First-principles data

Task: estimate the DFT-r2SCAN result for Ba₂SrCaSe₄ [#10] (remark: doubtful).
Answer: electron effective mass m* 0.41 m_0

Task: estimate the SCAN result for Mg2InSbO6 [R3].
Answer: electron effective mass m* 0.32 m_0

Task: estimate the r2SCAN+rVV10 result for AsSb3Se4Te2 [Pm] (remark: doubtful: the gap is so narrow that the bands may be inverted).
Answer: electron effective mass m* 0.15 m_0

Task: estimate the DFT-r2SCAN result for ordered Sr₀.₇₅Ca₀.₂₅Cl₂ [#139] (remark: doubtful).
Answer: electron effective mass m* 0.70 m_0

Task: estimate the r2SCAN-L result for K₃YLu₂Te₆ [#12] (remark: doubtful).
Answer: electron effective mass m* 0.51 m_0

Task: estimate the HISS result for Cd₅SnS₄Te₂ [#156].
Answer: electron effective mass m* 0.25 m_0

Q: What does DFT-r2SCAN give for Sc₂Al₂GeO₈ [#12]?
A: The electron effective mass m* is 0.65 m_0.

Q: What does HSE06+D3(BJ) give for In2SnSi3O11 [P1]?
A: The electron effective mass m* is 0.51 m_0.

Q: What does MVS give for Rb₂NaInI₄ [#10]?
A: The electron effective mass m* is 0.58 m_0.

Q: What does MS-PBEl give for Ti₃CO₈ [#1]?
A: The electron effective mass m* is 3.32 m_0.

Task: estimate the DFT-PBEsol result for AgPbAlTe₃ [#8] (remark: doubtful).
Answer: electron effective mass m* 0.26 m_0

Q: What does DFT-PBEsol give for Rb2TlAsO4 [Imm2]?
A: The electron effective mass m* is 0.73 m_0.